Within DFT (PBEsol), a thin film exposing the (10-10) face of Sc<sub>6</sub>MnAs<sub>2</sub> (about 12 Å thick (on the ordered crystal's own axes), with Ti for the outermost Sc) is found to have a vacuum work function of 3.5 eV.
The (110) surface of Ru2PtCuAl2 [P4/mmm] (4.3 Å film) was studied in r2SCAN+rVV10+SOC, where its vacuum work function equals 4.7 eV.
Within MS-PBEl, a Bi dopant on a Te site (site 2 of 2) in Pt<sub>3</sub>SSe<sub>3</sub>Te<sub>2</sub> [Cm, #8] (1 in 12) (remark: doubtful: it includes the strain energy of another functional's geometry) is found to have an energy of substitution of 0.3 eV.
Within SevenNet-0 (machine-learned potential), Ti<sub>4</sub>Au<sub>4</sub>Al<sub>3</sub>In [Imm2, #44] is found to have a V/N of 17 Å³ per atom.
La<sub>10</sub>Sn<sub>3</sub>Sb<sub>3</sub> [P-62m, #189] was studied in DFT (PBEsol), where its electronic density of states near the Fermi level (within about 0.4 eV) equals 1.073 states/eV per atom.
Sb substituting for Te in 2H-WTe2 [P63/mmc] (1 in 16) was studied in PET-OMat-S (machine-learned potential) (remark: doubtful: it includes the strain energy of another functional's geometry), where its energy of substitution equals 1.1 eV.
Ti<sub>2</sub>Sn<sub>3</sub>Se<sub>10</sub> [P-1, #2] was studied in rVV10, where its lattice constant a equals 3.778 angstrom, its b-axis length equals 9.056 angstrom and its unit-cell edge length c equals 11.91 angstrom.
U<sub>3</sub>Ru<sub>2</sub>RhSn<sub>3</sub> [P-6, #174] was studied in PET-OMat-S (machine-learned potential), where its E<sub>form</sub> equals -0.3 eV atom⁻¹.